Relaxed structures from a DFT study of these cases:
- tricarbonyl(trimethylenemethane)ruthenium adsorbed on a full inhibitor layer of (dimethylamino)trimethylsilane (bound by SiMe3(NMe2) + H* → SiC3H9* + C2H7N; 2.3 per nm²) on hydroxylated rutile SnO2(110), with 4.7 terminal OH and 4.7 bridging OH per nm²
- the reaction O-H* + Ru(tmm)(CO)3 → O-Ru(CO)3(tmm·H)* (Ru(tmm)(CO)3 = tricarbonyl(trimethylenemethane)ruthenium) at a full inhibitor layer of (dimethylamino)trimethylsilane (bound by SiMe3(NMe2) + H* → SiC3H9* + C2H7N; 2.3 per nm²) on hydroxylated rutile SnO2(110), with 4.7 terminal OH and 4.7 bridging OH per nm²
- the reaction Ru(tmm)(CO)3 → Ru(tmm)(CO)2* + CO (Ru(tmm)(CO)3 = tricarbonyl(trimethylenemethane)ruthenium) at a full inhibitor layer of (dimethylamino)trimethylsilane (bound by SiMe3(NMe2) + H* → SiC3H9* + C2H7N; 2.3 per nm²) on hydroxylated rutile SnO2(110), with 4.7 terminal OH and 4.7 bridging OH per nm²
- tricarbonyl(trimethylenemethane)ruthenium adsorbed on a full inhibitor layer of (dimethylamino)trimethylsilane (bound by SiMe3(NMe2) + H* → SiC3H9* + C2H7N; 2.3 per nm²), less one molecule per cell, on hydroxylated rutile SnO2(110), with 4.7 terminal OH and 4.7 bridging OH per nm²
- the reaction O-H* + Ru(tmm)(CO)3 → O-Ru(CO)3(tmm·H)* (Ru(tmm)(CO)3 = tricarbonyl(trimethylenemethane)ruthenium) at a full inhibitor layer of (dimethylamino)trimethylsilane (bound by SiMe3(NMe2) + H* → SiC3H9* + C2H7N; 2.3 per nm²), less one molecule per cell, on hydroxylated rutile SnO2(110), with 4.7 terminal OH and 4.7 bridging OH per nm²
- the reaction Ru(tmm)(CO)3 → Ru(tmm)(CO)2* + CO (Ru(tmm)(CO)3 = tricarbonyl(trimethylenemethane)ruthenium) at a full inhibitor layer of (dimethylamino)trimethylsilane (bound by SiMe3(NMe2) + H* → SiC3H9* + C2H7N; 2.3 per nm²), less one molecule per cell, on hydroxylated rutile SnO2(110), with 4.7 terminal OH and 4.7 bridging OH per nm²

They can include metastable forms and reference structures, such as a clean host or a free molecule. Learned potentials proposed many of the starting structures, and made any amorphous part.

A slab (C13H46O111RuSi2Sn48), relaxed in r2SCAN+rVV10 with the first 90 atoms held:
221
Lattice="11.7086 0 0 4.0184 10.9974 0 0 0 35" pbc="T T F"
H 0.828 0.143 6.003
H 3.453 1.976 6.006
H 6.062 3.806 6
H 8.692 5.643 6.003
H 11.317 7.475 6.007
H 13.927 9.304 6.001
O 2.922 1.295 6.444
O 5.537 3.125 6.444
O 8.164 4.962 6.444
O 10.786 6.794 6.445
O 13.402 8.622 6.445
O 4.319 10.459 6.444
H 6.565 1.755 6.693
H 9.187 3.588 6.692
H 11.807 5.422 6.694
H 2.718 7.256 6.695
H 5.341 9.089 6.694
H 7.963 10.921 6.693
O 7.095 1.01 7.107
O 9.716 2.843 7.107
O 12.337 4.676 7.109
O 3.249 6.51 7.108
O 5.871 8.343 7.108
O 8.492 10.176 7.108
O 9.669 0.12 8.24
O 12.29 1.953 8.241
O 3.202 3.786 8.242
O 5.824 5.619 8.24
O 8.445 7.452 8.241
O 11.066 9.284 8.242
Sn 2.659 1.777 8.392
Sn 5.279 3.61 8.392
Sn 7.901 5.443 8.391
Sn 10.522 7.275 8.392
Sn 13.143 9.109 8.392
Sn 4.056 10.942 8.392
Sn 8.5 1.793 8.464
Sn 11.122 3.626 8.466
Sn 2.034 5.459 8.466
Sn 4.655 7.292 8.465
Sn 7.277 9.125 8.466
Sn 9.898 10.958 8.466
O 4.719 1.633 8.638
O 7.339 3.466 8.635
O 9.961 5.299 8.638
O 12.582 7.132 8.639
O 3.494 8.965 8.635
O 6.116 10.798 8.637
O 7.262 0.776 9.745
O 9.883 2.609 9.745
O 12.504 4.442 9.746
O 3.417 6.274 9.745
O 6.038 8.107 9.745
O 8.659 9.94 9.746
O 11.658 0.071 10.449
O 2.571 1.904 10.45
O 5.192 3.738 10.449
O 7.813 5.571 10.449
O 10.434 7.403 10.45
O 13.055 9.236 10.45
Sn 1.314 0.911 11.747
O 5.114 1.058 11.712
Sn 3.936 2.744 11.747
O 7.735 2.891 11.712
Sn 6.556 4.577 11.747
O 10.356 4.724 11.713
Sn 9.178 6.41 11.747
O 12.977 6.557 11.713
Sn 11.799 8.243 11.747
O 3.89 8.39 11.713
Sn 14.42 10.076 11.748
O 6.511 10.223 11.714
Sn 7.173 0.905 11.802
Sn 9.794 2.737 11.802
Sn 12.415 4.57 11.802
Sn 3.328 6.403 11.802
Sn 5.949 8.236 11.802
Sn 8.57 10.069 11.802
O 9.226 0.759 11.857
O 11.847 2.592 11.857
O 2.76 4.425 11.857
O 5.381 6.258 11.858
O 8.002 8.091 11.858
O 10.623 9.924 11.857
O 2.657 1.782 13.054
O 5.278 3.615 13.054
O 7.899 5.448 13.054
O 10.52 7.281 13.055
O 13.141 9.114 13.055
O 4.054 10.947 13.054
O 7.116 0.984 13.848
O 9.742 2.822 13.847
O 3.28 6.471 13.848
O 8.512 10.148 13.848
O 12.364 4.636 13.852
O 5.903 8.305 13.852
O 9.642 0.172 15.021
O 3.176 3.831 15.044
O 5.797 5.666 15.044
O 11.03 9.334 15.022
Sn 11.688 0.016 15.103
Sn 8.47 1.849 15.149
Sn 2.603 1.853 15.095
O 12.257 1.996 15.051
Sn 5.229 3.687 15.096
Sn 7.85 5.523 15.1
Sn 10.476 7.357 15.106
O 8.422 7.499 15.052
Sn 13.088 9.188 15.091
Sn 5.839 0.013 15.159
O 4.663 1.702 15.193
O 7.288 3.537 15.2
Sn 11.085 3.681 15.165
O 9.909 5.37 15.205
Sn 13.709 5.512 15.153
O 12.531 7.194 15.179
Sn 4.617 7.345 15.158
O 3.445 9.027 15.175
Sn 7.243 9.179 15.156
O 6.059 10.863 15.205
O 7.209 0.861 16.447
O 9.826 2.687 16.458
O 12.46 4.517 16.462
O 3.37 6.335 16.46
O 5.993 8.176 16.459
O 8.6 10.013 16.461
O 2.5 1.995 17.146
O 12.993 9.322 17.109
O 11.588 0.117 17.163
O 5.142 3.823 17.154
O 7.747 5.673 17.16
O 10.417 7.495 17.168
O 5.046 1.127 18.221
O 3.842 8.429 18.242
O 7.693 2.972 18.298
O 10.301 4.784 18.254
O 12.947 6.606 18.307
O 6.471 10.285 18.311
Sn 1.262 0.954 18.41
Sn 3.899 2.796 18.415
Sn 6.524 4.632 18.435
Sn 9.163 6.477 18.417
Sn 7.122 0.98 18.491
Sn 9.742 2.813 18.529
Sn 12.367 4.641 18.516
Sn 3.269 6.481 18.524
Sn 5.898 8.304 18.506
Sn 11.805 8.327 18.473
Sn 14.347 10.101 18.465
Sn 8.516 10.153 18.535
O 9.191 0.831 18.66
O 11.816 2.633 18.668
O 2.744 4.475 18.718
O 5.338 6.286 18.725
O 7.974 8.142 18.7
O 10.567 9.979 18.672
O 13.178 9.079 19.727
O 2.669 1.741 19.753
O 5.305 3.574 19.798
O 7.948 5.421 19.776
O 10.564 7.224 19.792
O 4.097 10.909 19.788
H 3.203 1.015 20.184
H 5.848 2.795 20.161
H 8.467 4.694 20.212
H 11.092 6.455 20.173
H 4.632 10.154 20.179
O 6.738 1.452 20.419
O 9.544 3.284 20.497
O 12.037 5.071 20.472
H 14.097 7.682 20.53
O 5.502 8.704 20.454
O 8.301 10.703 20.491
O 3.04 6.944 20.58
H 6.072 0.818 20.729
H 4.748 8.136 20.683
H 11.382 4.427 20.784
H 8.739 0.327 21.434
H 8.07 7.805 21.523
H 10.482 0.393 21.728
H 12.111 7.685 21.878
H 13.205 9.087 21.89
Si 9.473 2.628 22.014
O 2.898 3.163 22.018
C 3.117 4.278 22.022
O 6.494 6.082 22.018
C 5.361 6.159 22.05
H 9.72 8.229 21.961
C 9.512 0.77 22.06
Si 8.25 10.202 22.068
C 8.671 8.4 22.21
H 7.055 3.107 22.309
H 5.825 9.891 22.425
H 2.231 0.607 22.541
H 11.911 2.941 22.499
Ru 3.498 6.101 22.533
C 12.719 8.337 22.505
H 6.523 0.029 22.718
C 6.573 10.592 22.796
C 7.963 3.301 22.883
C 5.493 0.19 23.049
H 5.301 1.266 23.012
C 10.969 3.234 22.97
H 8.054 4.378 23.04
H 9.353 0.441 23.092
H 10.957 4.322 23.067
H 8.493 8.03 23.225
H 12.035 8.861 23.184
H 3.537 8.991 23.181
H 12.354 5.872 23.33
C 13.653 7.565 23.371
C 3.248 8.056 23.648
C 13.271 6.267 23.75
H 7.847 2.829 23.862
H 6.609 10.525 23.887
H 10.96 2.815 23.98
C 4.106 5.424 24.139
H 9.454 10.885 24.099
H 3.715 7.87 24.609
H 13.559 5.844 24.705
O 4.518 5.009 25.122

A slab (C13H46O111RuSi2Sn48), relaxed in r2SCAN+rVV10 with the first 90 atoms held:
221
Lattice="11.7086 0 0 4.0184 10.9974 0 0 0 35" pbc="T T F"
H 0.828 0.143 6.003
H 3.453 1.976 6.006
H 6.062 3.806 6
H 8.692 5.643 6.003
H 11.317 7.475 6.007
H 13.927 9.304 6.001
O 2.922 1.295 6.444
O 5.537 3.125 6.444
O 8.164 4.962 6.444
O 10.786 6.794 6.445
O 13.402 8.622 6.445
O 4.319 10.459 6.444
H 6.565 1.755 6.693
H 9.187 3.588 6.692
H 11.807 5.422 6.694
H 2.718 7.256 6.695
H 5.341 9.089 6.694
H 7.963 10.921 6.693
O 7.095 1.01 7.107
O 9.716 2.843 7.107
O 12.337 4.676 7.109
O 3.249 6.51 7.108
O 5.871 8.343 7.108
O 8.492 10.176 7.108
O 9.669 0.12 8.24
O 12.29 1.953 8.241
O 3.202 3.786 8.242
O 5.824 5.619 8.24
O 8.445 7.452 8.241
O 11.066 9.284 8.242
Sn 2.659 1.777 8.392
Sn 5.279 3.61 8.392
Sn 7.901 5.443 8.391
Sn 10.522 7.275 8.392
Sn 13.143 9.109 8.392
Sn 4.056 10.942 8.392
Sn 8.5 1.793 8.464
Sn 11.122 3.626 8.466
Sn 2.034 5.459 8.466
Sn 4.655 7.292 8.465
Sn 7.277 9.125 8.466
Sn 9.898 10.958 8.466
O 4.719 1.633 8.638
O 7.339 3.466 8.635
O 9.961 5.299 8.638
O 12.582 7.132 8.639
O 3.494 8.965 8.635
O 6.116 10.798 8.637
O 7.262 0.776 9.745
O 9.883 2.609 9.745
O 12.504 4.442 9.746
O 3.417 6.274 9.745
O 6.038 8.107 9.745
O 8.659 9.94 9.746
O 11.658 0.071 10.449
O 2.571 1.904 10.45
O 5.192 3.738 10.449
O 7.813 5.571 10.449
O 10.434 7.403 10.45
O 13.055 9.236 10.45
Sn 1.314 0.911 11.747
O 5.114 1.058 11.712
Sn 3.936 2.744 11.747
O 7.735 2.891 11.712
Sn 6.556 4.577 11.747
O 10.356 4.724 11.713
Sn 9.178 6.41 11.747
O 12.977 6.557 11.713
Sn 11.799 8.243 11.747
O 3.89 8.39 11.713
Sn 14.42 10.076 11.748
O 6.511 10.223 11.714
Sn 7.173 0.905 11.802
Sn 9.794 2.737 11.802
Sn 12.415 4.57 11.802
Sn 3.328 6.403 11.802
Sn 5.949 8.236 11.802
Sn 8.57 10.069 11.802
O 9.226 0.759 11.857
O 11.847 2.592 11.857
O 2.76 4.425 11.857
O 5.381 6.258 11.858
O 8.002 8.091 11.858
O 10.623 9.924 11.857
O 2.657 1.782 13.054
O 5.278 3.615 13.054
O 7.899 5.448 13.054
O 10.52 7.281 13.055
O 13.141 9.114 13.055
O 4.054 10.947 13.054
O 7.116 0.984 13.849
O 9.742 2.822 13.847
O 3.28 6.471 13.848
O 8.512 10.148 13.848
O 12.364 4.636 13.852
O 5.902 8.305 13.852
O 9.642 0.172 15.021
O 3.176 3.831 15.044
O 5.796 5.666 15.045
O 11.03 9.334 15.022
Sn 11.688 0.016 15.103
Sn 8.47 1.849 15.149
Sn 2.603 1.853 15.094
O 12.257 1.996 15.051
Sn 5.229 3.687 15.095
Sn 7.85 5.523 15.1
Sn 10.476 7.357 15.106
O 8.422 7.499 15.052
Sn 13.088 9.188 15.091
Sn 5.839 0.013 15.159
O 4.662 1.702 15.193
O 7.288 3.537 15.2
Sn 11.084 3.681 15.165
O 9.909 5.37 15.205
Sn 13.708 5.512 15.153
O 12.531 7.194 15.18
Sn 4.617 7.345 15.158
O 3.444 9.027 15.175
Sn 7.243 9.179 15.156
O 6.059 10.863 15.206
O 7.209 0.861 16.447
O 9.826 2.688 16.459
O 12.46 4.518 16.462
O 3.369 6.335 16.46
O 5.992 8.177 16.459
O 8.599 10.013 16.461
O 2.499 1.996 17.146
O 12.992 9.322 17.108
O 11.587 0.117 17.163
O 5.142 3.823 17.154
O 7.747 5.673 17.161
O 10.417 7.494 17.168
O 5.046 1.127 18.221
O 3.841 8.43 18.241
O 7.692 2.973 18.3
O 10.301 4.785 18.255
O 12.947 6.606 18.309
O 6.471 10.285 18.312
Sn 1.261 0.954 18.409
Sn 3.899 2.796 18.414
Sn 6.523 4.632 18.435
Sn 9.162 6.477 18.417
Sn 7.122 0.979 18.491
Sn 9.741 2.814 18.53
Sn 12.366 4.641 18.517
Sn 3.268 6.482 18.523
Sn 5.898 8.305 18.506
Sn 11.804 8.327 18.472
Sn 14.347 10.101 18.464
Sn 8.516 10.153 18.535
O 9.191 0.832 18.661
O 11.816 2.633 18.669
O 2.744 4.475 18.719
O 5.337 6.286 18.724
O 7.974 8.143 18.7
O 10.567 9.979 18.67
O 13.177 9.08 19.726
O 2.67 1.739 19.751
O 5.304 3.573 19.798
O 7.947 5.422 19.776
O 10.564 7.225 19.792
O 4.096 10.909 19.787
H 3.202 1.014 20.184
H 5.846 2.795 20.162
H 8.467 4.696 20.212
H 11.091 6.458 20.174
H 4.631 10.154 20.178
O 6.738 1.449 20.419
O 9.544 3.29 20.497
O 12.037 5.069 20.472
H 14.098 7.688 20.528
O 5.5 8.702 20.453
O 8.303 10.701 20.492
O 3.043 6.95 20.58
H 6.071 0.815 20.727
H 4.743 8.135 20.679
H 11.38 4.426 20.783
H 8.747 0.336 21.442
H 8.091 7.802 21.517
H 10.491 0.416 21.735
H 12.138 7.742 21.864
H 13.264 9.116 21.909
Si 9.463 2.642 22.017
O 2.861 3.167 22.006
C 3.094 4.28 22.008
O 6.49 6.092 22.021
H 9.731 8.233 21.985
C 9.518 0.786 22.068
C 5.356 6.156 22.056
Si 8.251 10.201 22.069
C 8.677 8.399 22.215
H 7.039 3.108 22.291
H 5.818 9.918 22.386
H 11.893 2.978 22.535
Ru 3.49 6.095 22.53
C 12.753 8.371 22.508
H 2.254 0.621 22.585
H 6.521 0.035 22.723
C 6.574 10.588 22.795
C 7.941 3.306 22.872
H 5.295 1.269 23.01
C 10.941 3.267 22.988
H 8.025 4.383 23.033
C 5.49 0.194 23.051
H 9.362 0.457 23.1
H 10.919 4.356 23.076
H 8.483 8.028 23.226
H 12.073 8.903 23.183
H 3.563 8.977 23.236
H 12.337 5.896 23.274
C 13.658 7.568 23.376
C 13.251 6.267 23.72
C 3.254 8.036 23.68
H 7.819 2.831 23.85
H 6.597 10.469 23.883
H 10.919 2.858 24.002
C 4.079 5.397 24.134
H 9.448 10.892 24.102
H 3.707 7.821 24.641
H 13.514 5.819 24.67
O 4.471 4.962 25.117
